Simulation summary

Th4ReAu (space group I422) was studied in r²SCAN, where its volume per atom equals 26.9 Å³ per atom.
Ga2SnSiS6 (space group P1) was studied in r²SCAN+rVV10, where its density equals 3.46 g cm⁻³ and its cohesive energy equals 4.00 eV per atom.
AgTe₃ (space group Im3̄m, cubic) was studied in optB86b-vdW, where its density equals 7.19 g cm⁻³ and its D(E_F) equals 0.634 per eV per atom.
Within GGA-PBEsol, KYGe₄ (space group R3̄m, rhombohedral) is found to have a theoretical E_gap of 0.00 eV.
Within HSE, Mg₄H₇F (space group Cm, monoclinic) is found to have a net magnetic moment μ of 0.00 Bohr magnetons per atom.
SrCa2Cd2 (space group P4/mbm) was studied in r²SCAN, where its net magnetic moment μ equals 0.00 Bohr magnetons per atom.
Within r²SCAN+rVV10, cotunnite-type PbBr₂ is found to have a maximum eigenvalue of the hole effective-mass tensor of 3.11 m_e, an energy separation between the highest and second-highest valence bands at the VBM k-point of 0.06 eV, a closest approach in energy of the next band to the lowest conduction band in the vicinity of the CBM of 0.00 eV, a minimum energy spacing between the highest and second-highest valence bands near the band edge of 0.00 eV, a larger of the average electron and hole effective masses of 1.85 m_e and a ratio of the larger to the smaller of the average electron and hole effective masses of 2.36.
Within r²SCAN, ThTcH₄ (space group P6̄m2, hexagonal) (remark: the magnetic order is undecided) is found to have a net magnetic moment μ of 0.07 Bohr magnetons per atom.
KScSe2 (space group R-3m) (gap: own, wavelength: 589, thickness: 500) was studied in r²SCAN+rVV10 with independent particles and r²SCAN+rVV10's gap, where absorption reaches 1 per μm (remark: by direct transitions alone, 0.65 eV above the indirect gap), where its photon energy at which the absorption coefficient reaches 1 μm⁻¹ equals 2.35 eV.
Within r²SCAN, Ba₂MoO₅ (space group Pna2₁, orthorhombic) is found to have a volume per atom of 15.5 Å³ per atom.
GeSiO₄ (space group I4̄, tetragonal) was studied in r²SCAN, where its density equals 2.99 g cm⁻³, its energy relative to competing phases equals 50 meV atom⁻¹ and its cohesive energy equals 5.69 eV per atom.
Within r²SCAN, RbK₇ZnSn (space group Pbcm, orthorhombic) is found to have a max. atomic moment of 0.03 Bohr magnetons.
Si2O3Te (space group Ima2) was studied in r²SCAN, where its net magnetic moment μ equals 0.00 Bohr magnetons per atom.
FeCu₂P₂ (space group C2/m, monoclinic) was studied in r²SCAN, where its theoretical E_gap equals 0.00 eV.
Ta₂Se (space group P4/nmm, tetragonal) was studied in r²SCAN+rVV10, where its current spin polarization (I_maj − I_min)/(I_maj + I_min) equals 0.0 %, its root mean square Fermi velocity equals 2.95 10⁵ m/s, its minimum plasma energy ħω_p over all directions equals 2.18 eV, its resistivity × mean free path (ρλ) equals 21.0 10⁻¹⁶ Ω m², its ρ × λ (best axis) equals 18.2 10⁻¹⁶ Ω m² and its highest ρλ among the transport axes equals 30.4 10⁻¹⁶ Ω m².
chalcopyrite ZnSiP₂ (space group I4̄2d, tetragonal) was studied in HSE, where its theoretical smallest valence-to-conduction band separation at the same k-point equals 1.97 eV. Experiment gives it a smallest direct gap of 2.96 eV (300 K, electroreflectance).
Within r²SCAN+rVV10, ZrBr (space group R3̄m, rhombohedral) is found to have an average C_abs/V of a small sphere in water (λ = 400–700 nm) of 9.5 μm² per μm³.
Ti₂SiH (space group I4/mcm, tetragonal) was studied in r²SCAN, where its electrical resistivity due to phonon scattering at 300 K in the direction of highest conductivity, calculated with r²SCAN equals 14.97 μΩ·cm.
Within r²SCAN, BaMgBiH (space group P3m1, trigonal) is found to have an enthalpy of formation of -0.80 eV per atom.
YGe₃ (space group Cmcm, orthorhombic) was studied in r²SCAN+rVV10, where its density equals 6.23 g cm⁻³, its energy relative to competing phases equals 32 meV atom⁻¹, its cohesive energy equals 4.64 eV per atom and its D(E_F) equals 0.29 per eV per atom.
Li₅AgAs₂ (space group P4̄m2, tetragonal) was studied in HSE, where its theoretical smallest valence-to-conduction band separation at the same k-point equals 1.60 eV, its density equals 4.10 g cm⁻³ and its energy relative to competing phases equals 25 meV atom⁻¹.
SrZnF4 (space group Cmc21) was studied in r²SCAN, where its enthalpy of formation equals -3.40 eV per atom.
Li4P2O7 (space group P-1) was studied in r²SCAN, where its net magnetic moment μ equals 0.00 Bohr magnetons per atom.
Within r²SCAN, of the electrons alone, at long wavelengths, KB₅C (space group P4/nmm, tetragonal) is found to have a refraction index of 2.397 and a birefringence magnitude of 0.055.
YAgS₂ (space group P2₁/c, monoclinic) was studied in r²SCAN, where its clamped-ion dielectric permittivity ε(∞) equals 6.51, its frequency of the lowest-lying optical mode equals 23 cm⁻¹, its maximum zone-center phonon frequency with LO-TO splitting equals 339 cm⁻¹ and its frequency of Ag vibrating in phase with its periodic images equals 84 cm⁻¹.
Within HSE, InGa₂P₄H₃ (space group Cmc2₁, orthorhombic) is found to have a theoretical E_gap of 2.16 eV.
ReAlSi (space group C2) was studied in r²SCAN+rVV10, where its net magnetic moment μ equals 0.00 Bohr magnetons per atom.
ZrOSCl₆ (space group P1̄, triclinic) was studied in r²SCAN+rVV10, where its density equals 2.56 g cm⁻³, its energy relative to competing phases equals 6 meV atom⁻¹ and its cohesive energy equals 3.72 eV per atom.
Within r²SCAN, Ag₃In(CN)₆ (space group P3̄1m, trigonal) is found to have a static k value of 4.8.
Within r²SCAN, CaMg₄Ge₃ (space group P4/mmm, tetragonal) is found to have a theoretical E_gap of 0.00 eV.
Within r²SCAN+rVV10 with independent particles and HSE06's gap, at long wavelengths, LiScIn2Cl6 (space group Fm-3m) is found to have a zero-frequency birefringence at the independent-particle level of 0.000 and an index of refraction n(λ → ∞) at the independent-particle level of 2.02.
Within r²SCAN, Sc₂B (space group Pnma, orthorhombic) is found to have a density of 2.95 g cm⁻³, an energy relative to competing phases of 290 meV atom⁻¹ and a cohesive energy of 4.91 eV per atom.